Calculated properties

Task: estimate the HSE06 on r²SCAN geometries result for a Ga atom (with a share of the trapped electrons; neighbours O at 1.84, 1.86 and 1.91 Å; nearest metal Zn at 2.57 Å; 1.65 Å from the defect) at an O vacancy (charge 0; the missing O was bonded to 2 Ga and 1 Zn; nearest metals Zn at 1.6 Å, Ga at 1.6 Å, Ga at 1.6 Å, Ga at 3.1 Å and Ga at 3.3 Å) in amorphous In-Ga-Zn oxide (In:Ga:Zn = 1:2:1) (remark: such values missed their lab check; a learned potential made the glass).
Answer: gallium-71 quadrupolar coupling C_Q 17.3 MHz and quadrupole asymmetry parameter η 0.69

Q: What does LAK on r²SCAN geometries give for a Ga atom (bonded to 4 O; 2.60 Å from the defect) at interstitial H (charge -1; as a hydroxyl; nearest metals In at 2.5 Å, Ga at 2.5 Å, Ga at 2.6 Å, Zn at 2.6 Å and In at 3.1 Å) in low-density amorphous InGaZnO<sub>4</sub> (5.53 g/cm³) (remark: such values missed their lab check; a learned potential made the glass; metals trap two of the electrons, and in HSE06 such forms are almost never as stable as charge +1; includes a lasting rearrangement of the glass)?
A: The gallium-71 quadrupolar coupling C_Q is -15.8 MHz.

Task: estimate the HSE06 on r²SCAN geometries result for a Ga atom (bonded to 4 O; 3.69 Å from the defect) at an O vacancy (charge +2; the missing O was bonded to 2 In, 1 Ga and 1 Zn; nearest metals Zn at 2.0 Å, Ga at 2.4 Å, In at 2.4 Å, In at 2.4 Å and Zn at 3.2 Å) in non-crystalline In–Ga–Zn oxide with [In]:[Ga]:[Zn] = 2:1:2 (remark: such values missed their lab check; a learned potential made the glass; includes a lasting rearrangement of the glass).
Answer: gallium-71 quadrupolar coupling C_Q 10.7 MHz

Task: estimate the HSE06 on r²SCAN geometries result for a Ga atom (neighbours O at 1.81, 1.85 and 1.86 Å; H at 1.58 Å; nearest metal Ga at 2.98 Å; 1.58 Å from the defect) at an O vacancy holding one H (charge -1; as H on metal; the missing O was bonded to 2 In and 1 Ga; nearest metals Ga at 1.7 Å, In at 2.3 Å, In at 2.4 Å, Ga at 3.1 Å and In at 3.2 Å) in amorphous oxide of In and Ga in the atomic ratio 1:1 (remark: such values missed their lab check; a learned potential made the glass; metals trap two of the electrons, and in HSE06 such forms are almost never as stable as charge +1).
Answer: gallium-71 quadrupolar coupling C_Q -9.2 MHz and quadrupole asymmetry parameter η 0.42

Q: What does LAK on r²SCAN geometries give for a Ga atom (bonded to 4 O; 2.98 Å from the defect) at an O vacancy holding two H (charge +2; as one H on metal and a hydroxyl; the missing O was bonded to 1 Ga and 3 Zn; nearest metals Ga at 1.8 Å, Zn at 2.1 Å, Zn at 2.3 Å, Zn at 2.8 Å and Zn at 3.3 Å) in non-crystalline In–Ga–Zn oxide with [In]:[Ga]:[Zn] = 1:3:6 (remark: such values missed their lab check; a learned potential made the glass; the structure isn't a minimum in HSE06)?
A: The gallium-71 quadrupolar coupling C_Q is 11.4 MHz.

Task: estimate the LAK on r²SCAN geometries result for a Ga atom (neighbours O at 1.83, 1.84, 1.87 and 1.90 Å; nearest metal Ga at 2.87 Å; 2.75 Å from the defect) at interstitial H (charge +1; as a hydroxyl; nearest metals Ga at 2.5 Å, In at 2.7 Å, Ga at 2.8 Å, In at 3.1 Å and Ga at 3.2 Å) in non-crystalline In–Ga–Zn oxide with [In]:[Ga]:[Zn] = 1:4:1 (remark: such values missed their lab check; a learned potential made the glass).
Answer: gallium-71 quadrupolar coupling C_Q 17.3 MHz and quadrupole asymmetry parameter η 0.20

Q: What does HSE06 on r²SCAN geometries give for a Ga atom (bonded to 4 O at 1.81 to 1.86 Å) in amorphous In-Ga oxide (In:Ga = 1:2) (defect-free, quenched sample 1) (remark: such values missed their lab check; a learned potential made the glass)?
A: The gallium-71 quadrupolar coupling C_Q is 11.7 MHz.

Q: What does LAK on r²SCAN geometries give for a Ga atom (bonded to 4 O; 3.75 Å from the defect) at an O vacancy (charge 0; the missing O was bonded to 1 In, 1 Ga and 1 Zn; nearest metals In at 1.9 Å, Zn at 2.0 Å, Ga at 2.0 Å, Zn at 3.2 Å and Zn at 3.3 Å) in non-crystalline In–Ga–Zn oxide with [In]:[Ga]:[Zn] = 1:1:4 (remark: such values missed their lab check; a learned potential made the glass; it may ionize in a larger cell)?
A: The gallium-71 quadrupolar coupling C_Q is -14.6 MHz.

Q: What does r2SCAN give for a Ga atom (with a share of the trapped electrons; neighbours O at 1.89, 1.90, 1.95 and 2.10 Å; nearest metal Ga at 2.38 Å; 1.45 Å from the defect) at an O vacancy holding one H (charge -1; as H on metal; the missing O was bonded to 2 Ga and 2 Zn; nearest metals Ga at 1.4 Å, Ga at 1.7 Å, Ga at 2.1 Å, Ga at 3.0 Å and Ga at 3.6 Å) in amorphous oxide of Ga and Zn in the atomic ratio 5:1 (remark: such values missed their lab check; a learned potential made the glass; metals trap two of the electrons, and in HSE06 such forms are almost never as stable as charge +1; the sign means little, as η is near 1)?
A: The gallium-71 quadrupolar coupling C_Q is -12.6 MHz and the quadrupole asymmetry parameter η is 0.93.

Task: estimate the LAK on r²SCAN geometries result for a Ga atom (bonded to 4 O at 1.81 to 1.92 Å) in amorphous In-Ga-Zn oxide (In:Ga:Zn = 1:3:2) (defect-free, quenched sample 7) (remark: such values missed their lab check; a learned potential made the glass).
Answer: gallium-71 quadrupolar coupling C_Q 19.5 MHz

Q: What does HSE06 on r²SCAN geometries give for a Ga atom (neighbours O at 1.82, 1.84, 1.89 and 1.91 Å; nearest metal Ga at 3.24 Å; 2.31 Å from the defect) at interstitial H (charge +1; as a hydroxyl; nearest metals Ga at 2.2 Å, Ga at 2.3 Å, Ga at 2.6 Å, Ga at 2.8 Å and Ga at 3.4 Å) in amorphous oxide of Ga and Zn in the atomic ratio 2:1 (remark: such values missed their lab check; a learned potential made the glass)?
A: The gallium-71 quadrupolar coupling C_Q is -20.5 MHz and the quadrupole asymmetry parameter η is 0.52.

Q: What does HSE06 on r²SCAN geometries give for a Ga atom (bonded to 4 O; 2.91 Å from the defect) at an O vacancy (charge 0; the missing O was bonded to 1 In, 1 Ga and 1 Zn; nearest metals Zn at 1.5 Å, Ga at 1.7 Å, In at 2.1 Å, Ga at 2.9 Å and Zn at 3.5 Å) in non-crystalline In–Ga–Zn oxide with [In]:[Ga]:[Zn] = 2:1:1 (remark: such values missed their lab check; a learned potential made the glass)?
A: The gallium-71 quadrupolar coupling C_Q is 24.7 MHz.